Compound	Space group	System	Functional	Remark	Result
NaSbTe₂	R-3m	(11-20) facet, 8.7 Å thick film	PBE0@PBE	-	ionization potential (IP) 5.2 eV
rock salt AgCl	-	Au atom occupying an Ag lattice site, 1 of 16 replaced	PBEsol	-	substitution energy E_sub 1.1 eV
molybdenite (MoS₂)	P6₃/mmc	neutral Mo antisite on the S site, 24 atoms per supercell	rev-vdW-DF2	-	maximum spin magnetic moment on a single atom 1.642 μB
CaLaAlO₄	I4mm	(100) facet, 3.7 Å thick film	HSE06@PBE	-	calculated lowest direct bandgap 4.633 eV
MgIn2	-	(010) film, about 9 Å thick ({001} on the underlying tetragonal axes), with Cd for the outermost In	PBEsol	-	average DOS within approximately ±0.2 eV of the Fermi level 0.603 states/eV per atom
Sn₂GeSi	R3m	-	PET-OMat-S (machine-learned potential)	-	compression modulus 48 GPa
CdSnS₃	R3m	2D form, 3-layer-thick film	PBE+D3(BJ)	doubtful	work function 6.7 eV
ZnO	-	neutral Zn interstitial, Zn-rich case, periodic cell with 36 atoms	PBEsol	-	formation enthalpy 3.4 eV